First-principles data

C3Ge3Si8Sn2 [P3m1], +2% [0001] uniaxial strain by r2SCAN meta-GGA → average volume per atom 19 Å3/atom
Ba2TiPbO6 [P4/mmm] by SevenNet-0 (machine-learned potential) → average volume per atom 15 Å3/atom